Crystal & Symmetry & System & Method & Remark & Result \\
\hline
Cs2PbCl2At2 & I4/mmm & - & HSE12s & - & calculated E_g 3.0 eV \\
PtCuGa2 & I-4m2 & - & DFT (r2SCAN) & without LO-TO splitting & ω_max(Γ) 203 1/cm \\
TaRuCo & P63/mmc & uniaxially strained by +1.5% along [0001] & DFT-PBEsol & - & average DOS within approximately ±0.2 eV of the Fermi level 0.662 states/eV per atom; strain energy 3.701 meV atom⁻¹; σ (uniaxial, tension positive) 5.765 GPa \\
SnCdTe2 & P3m1 & (0001) plane strained biaxially by +1.5% & rVV10 & - & cell volume per atom 39 A^3/atom \\
NbRu2Cu & P4/mmm & - & DFT-PBEsol & - & calculated E_g 0.0 eV \\
Ba3STe2 & I4/mmm & - & DFT-PBEsol & - & CBM effective mass 0.36 m₀ \\
LiPbSb & P4/nmm & - & PET-OMAD-S+D3(BJ) (machine-learned potential) & - & formation energy from the elements -0.3 eV per atom \\
MnIrCoGe & F-43m & - & DFT (LDA) & - & Debye temperature from elastic constants 353.8 K \\